| compound | case | functional | lowest optical phonon frequency at Γ (imaginary shown as negative) [1/cm] |
|---|---|---|---|
| TaSSe | sheet, +2% uniaxial strain along a shortest lattice vector | PBEsol | 159.2 |